amorphous In-Ga-Zn oxide (In:Ga:Zn = 1:1:2), O atom (bonded to 1 In and 3 Zn; 3.62 Å from the defect) at an O vacancy (charge +2; the missing O was bonded to 2 In and 1 Ga; nearest metals In at 2.2 Å, Ga at 2.5 Å, In at 2.5 Å, Zn at 3.4 Å and In at 3.9 Å)
functional: HSE06 on r²SCAN geometries
remark: such values missed their lab check; a learned potential made the glass; includes a lasting rearrangement of the glass
nuclear quadrupole coupling constant C_Q of ¹⁷O: 0.88 MHz

amorphous In-Ga-Zn oxide (In:Ga:Zn = 4:1:1), O atom (bonded to 2 In and 1 Ga; 2.72 Å from the defect) at interstitial H (charge -1; as H on metal; nearest metals In at 1.8 Å, In at 1.9 Å, Zn at 3.1 Å, In at 3.3 Å and Ga at 3.3 Å)
functional: HSE06 on r²SCAN geometries
remark: such values missed their lab check; a learned potential made the glass; usually not the lowest form at this charge
nuclear quadrupole coupling constant C_Q of ¹⁷O: 3.91 MHz

amorphous InGaZnO4 generated with a cooling rate of 3 K/ps, O atom (bonded to 1 Ga and 2 Zn; 3.36 Å from the defect) at an O vacancy (charge 0; the missing O was bonded to 1 In, 1 Ga and 1 Zn; nearest metals Ga at 1.5 Å, Zn at 1.8 Å, In at 1.8 Å, In at 3.4 Å and Zn at 3.4 Å)
functional: r2SCAN
remark: such values missed their lab check; a learned potential made the glass
nuclear quadrupole coupling constant C_Q of ¹⁷O: 3.92 MHz
EFG tensor asymmetry: 0.70

amorphous In-Ga-Zn-O (In:Ga:Zn = 5:1:6), O atom (bonded to 1 In, 1 Ga and 1 Zn; 3.07 Å from the defect) at an O vacancy (charge 0; the missing O was bonded to 1 In, 1 Ga and 2 Zn; nearest metals Ga at 1.7 Å, In at 1.8 Å, Zn at 1.9 Å, Zn at 2.8 Å and Zn at 2.9 Å)
functional: r2SCAN
remark: such values missed their lab check; a learned potential made the glass
nuclear quadrupole coupling constant C_Q of ¹⁷O: 4.51 MHz
EFG tensor asymmetry: 0.21

amorphous In-Zn oxide (In:Zn = 1:5), O atom (bonded to 4 Zn; 3.91 Å from the defect) at interstitial H (charge +1; as a hydroxyl; nearest metals Zn at 2.5 Å, Zn at 2.5 Å, Zn at 2.5 Å, Zn at 2.6 Å and Zn at 2.7 Å)
functional: r2SCAN
remark: such values missed their lab check; a learned potential made the glass; the sign means little, as η is near 1
nuclear quadrupole coupling constant C_Q of ¹⁷O: -1.69 MHz
EFG tensor asymmetry: 0.92

a-InGaO (In:Ga = 1:1), O atom (bonded to 1 In and 3 Ga; 2.74 Å from the defect) at interstitial H (charge -1; as a hydroxyl; nearest metals Ga at 2.4 Å, Ga at 2.4 Å, Ga at 2.6 Å, In at 2.9 Å and In at 3.1 Å)
functional: LAK on r²SCAN geometries
remark: such values missed their lab check; a learned potential made the glass; it may ionize in a larger cell; metals trap two of the electrons, and in HSE06 such forms are almost never as stable as charge +1; includes a lasting rearrangement of the glass
nuclear quadrupole coupling constant C_Q of ¹⁷O: -3.19 MHz

amorphous In-Ga-Zn-O (In:Ga:Zn = 3:1:2), O atom (bonded to 1 In, 1 Ga and 2 Zn; 2.76 Å from the defect) at an O vacancy holding one H (charge +1; as H on metal; the missing O was bonded to 2 In and 2 Zn; nearest metals Zn at 1.8 Å, In at 2.1 Å, In at 2.5 Å, Zn at 2.6 Å and In at 3.1 Å)
functional: HSE06 on r²SCAN geometries
remark: such values missed their lab check; a learned potential made the glass
nuclear quadrupole coupling constant C_Q of ¹⁷O: -2.86 MHz

amorphous In-Zn oxide (In:Zn = 1:1), O atom (bonded to 1 In and 2 Zn at 1.90 to 2.11 Å), defect-free, quenched sample 3
functional: r2SCAN
remark: such values missed their lab check; a learned potential made the glass
nuclear quadrupole coupling constant C_Q of ¹⁷O: 2.22 MHz
EFG tensor asymmetry: 0.15

a-InZnO (In:Zn = 2:1), O atom (bonded to 3 In and 1 Zn; 2.74 Å from the defect) at an O vacancy holding one H (charge -1; as H on metal; the missing O was bonded to 3 In; nearest metals In at 2.0 Å, In at 2.0 Å, In at 2.2 Å, In at 3.3 Å and In at 3.8 Å)
functional: LAK on r²SCAN geometries
remark: such values missed their lab check; a learned potential made the glass; the structure isn't a minimum in HSE06; it may ionize in a larger cell; metals trap two of the electrons, and in HSE06 such forms are almost never as stable as charge +1; includes a lasting rearrangement of the glass
nuclear quadrupole coupling constant C_Q of ¹⁷O: 2.68 MHz

amorphous In-Ga-Zn oxide (In:Ga:Zn = 2:1:1), O atom (bonded to 1 In, 1 Ga and 2 Zn; 3.17 Å from the defect) at an O vacancy holding one H (charge +1; as H on metal; the missing O was bonded to 1 In and 2 Ga; nearest metals In at 1.9 Å, Ga at 2.4 Å, Ga at 2.7 Å, Zn at 3.2 Å and Zn at 3.3 Å)
functional: r2SCAN
remark: such values missed their lab check; a learned potential made the glass
nuclear quadrupole coupling constant C_Q of ¹⁷O: 2.91 MHz
EFG tensor asymmetry: 0.34

amorphous In-Ga-Zn oxide (In:Ga:Zn = 1:2:1), O atom (bonded to 2 Ga and 1 Zn; 3.83 Å from the defect) at an O vacancy holding one H (charge -1; as H on metal; the missing O was bonded to 1 In, 1 Ga and 1 Zn; nearest metals In at 2.0 Å, Zn at 2.1 Å, Ga at 2.6 Å, Ga at 3.2 Å and Zn at 3.5 Å)
functional: r2SCAN
remark: such values missed their lab check; a learned potential made the glass; metals trap two of the electrons, and in HSE06 such forms are almost never as stable as charge +1; includes a lasting rearrangement of the glass
nuclear quadrupole coupling constant C_Q of ¹⁷O: 5.52 MHz
EFG tensor asymmetry: 0.75

amorphous In-Ga-Zn-O (In:Ga:Zn = 2:2:1), O atom (bonded to 1 In, 1 Ga and 1 Zn at 1.84 to 2.17 Å), undefected host, quenched structure no. 1
functional: r2SCAN
remark: such values missed their lab check; a learned potential made the glass
nuclear quadrupole coupling constant C_Q of ¹⁷O: 4.26 MHz
EFG tensor asymmetry: 0.72

amorphous In-Ga-Zn-O (In:Ga:Zn = 10:1:1), O atom (bonded to 3 In and 1 Ga; 3.32 Å from the defect) at interstitial H (charge -1; as H on metal; nearest metals In at 1.8 Å, In at 2.7 Å, In at 2.7 Å, In at 3.1 Å and In at 3.1 Å)
functional: LAK on r²SCAN geometries
remark: such values missed their lab check; a learned potential made the glass; usually not the lowest form at this charge
nuclear quadrupole coupling constant C_Q of ¹⁷O: 2.03 MHz

a-InGaO (In:Ga = 2:1), O atom (bonded to 3 In; 3.78 Å from the defect) at an O vacancy holding one H (charge +1; as H on metal; the missing O was bonded to 3 In and 1 Ga; nearest metals In at 2.1 Å, Ga at 2.1 Å, In at 2.4 Å, In at 2.6 Å and In at 3.3 Å)
functional: r2SCAN
remark: such values missed their lab check; a learned potential made the glass
nuclear quadrupole coupling constant C_Q of ¹⁷O: -3.26 MHz
EFG tensor asymmetry: 0.88

amorphous In-Ga-Zn-O (In:Ga:Zn = 4:2:3), O atom (bonded to 1 In and 3 Zn; 2.89 Å from the defect) at an O vacancy (charge 0; the missing O was bonded to 3 In and 1 Zn; nearest metals In at 1.8 Å, Zn at 1.8 Å, In at 2.5 Å, In at 3.1 Å and Zn at 3.6 Å)
functional: r2SCAN
remark: such values missed their lab check; a learned potential made the glass; the sign means little, as η is near 1
nuclear quadrupole coupling constant C_Q of ¹⁷O: -1.57 MHz
EFG tensor asymmetry: 0.94

amorphous In-Ga-Zn-O (In:Ga:Zn = 1:1:4), O atom (neighbours Zn at 1.91 Å (which has 3 O), Zn at 1.96 Å (4 O), Zn at 1.98 Å (4 O), Zn at 2.02 Å (4 O); 2.9 Å from the defect) at an O vacancy (charge +2; the missing O was bonded to 1 In, 1 Ga and 1 Zn; nearest metals In at 2.2 Å, Zn at 2.3 Å, Ga at 2.8 Å, Zn at 3.1 Å and Zn at 3.4 Å)
functional: HSE06 on r²SCAN geometries
remark: such values missed their lab check; a learned potential made the glass; the sign means little, as η is near 1
nuclear quadrupole coupling constant C_Q of ¹⁷O: 1.19 MHz
EFG tensor asymmetry: 0.87

amorphous Ga2O3, O atom (bonded to 4 Ga at 1.85 to 2.10 Å), defect-free, quenched sample 4
functional: HSE06 on r²SCAN geometries
remark: such values missed their lab check; a learned potential made the glass
nuclear quadrupole coupling constant C_Q of ¹⁷O: 2.87 MHz

a-InGaO (In:Ga = 3:1), O atom (bonded to 3 In and 1 Ga at 1.87 to 2.32 Å), undefected host, quenched structure no. 4
functional: HSE06 on r²SCAN geometries
remark: such values missed their lab check; a learned potential made the glass
nuclear quadrupole coupling constant C_Q of ¹⁷O: 2.16 MHz

In2O3 (amorphous), O atom (bonded to 4 In; to 3 In without the defect; 3.02 Å from the defect) at interstitial H (charge -1; as H on metal; nearest metals In at 1.9 Å, In at 2.0 Å, In at 2.9 Å, In at 3.1 Å and In at 3.1 Å)
functional: HSE06 on r²SCAN geometries
remark: such values missed their lab check; a learned potential made the glass; usually not the lowest form at this charge
nuclear quadrupole coupling constant C_Q of ¹⁷O: -2.87 MHz

amorphous In-Ga-Zn-O (In:Ga:Zn = 2:1:3), O atom (bonded to 1 In and 3 Zn at 1.91 to 2.20 Å), undefected host, quenched structure no. 2
functional: r²SCAN with semicore states
remark: such values missed their lab check; a learned potential made the glass
nuclear quadrupole coupling constant C_Q of ¹⁷O: 3.21 MHz

a-InGaO (In:Ga = 1:2), O atom (bonded to 1 In and 2 Ga at 1.86 to 2.09 Å), undefected host, quenched structure no. 2
functional: r²SCAN with semicore states
remark: such values missed their lab check; a learned potential made the glass
nuclear quadrupole coupling constant C_Q of ¹⁷O: 5.88 MHz

amorphous In-Ga-Zn-O (In:Ga:Zn = 1:3:2), O atom (bonded to 1 Ga and 3 Zn; to 1 Ga and 2 Zn without the defect; 2.69 Å from the defect) at an O vacancy (charge 0; the missing O was bonded to 1 In, 1 Ga and 1 Zn; nearest metals Zn at 1.5 Å, Ga at 1.6 Å, In at 2.5 Å, Ga at 3.1 Å and Ga at 3.1 Å)
functional: r2SCAN
remark: such values missed their lab check; a learned potential made the glass
nuclear quadrupole coupling constant C_Q of ¹⁷O: 3.34 MHz
EFG tensor asymmetry: 0.77

amorphous In-Ga-Zn oxide (In:Ga:Zn = 3:2:1), O atom (bonded to 1 In and 2 Ga; to 1 In, 2 Ga and 1 Zn without the defect; 3.16 Å from the defect) at interstitial H (charge -1; as a hydroxyl; nearest metals Zn at 2.5 Å, Ga at 2.5 Å, In at 2.7 Å, In at 2.8 Å and Ga at 3.0 Å)
functional: r2SCAN
remark: such values missed their lab check; a learned potential made the glass; metals trap two of the electrons, and in HSE06 such forms are almost never as stable as charge +1
nuclear quadrupole coupling constant C_Q of ¹⁷O: 5.17 MHz
EFG tensor asymmetry: 0.30

amorphous In-Ga-Zn-O (In:Ga:Zn = 1:3:6), O atom (bonded to 2 Ga and 2 Zn; to 1 Ga and 2 Zn without the defect; 3.56 Å from the defect) at interstitial H (charge +1; as a hydroxyl; nearest metals Zn at 2.4 Å, Zn at 2.5 Å, Zn at 2.6 Å, Zn at 2.8 Å and Zn at 2.9 Å)
functional: LAK on r²SCAN geometries
remark: such values missed their lab check; a learned potential made the glass; includes a lasting rearrangement of the glass
nuclear quadrupole coupling constant C_Q of ¹⁷O: -3.00 MHz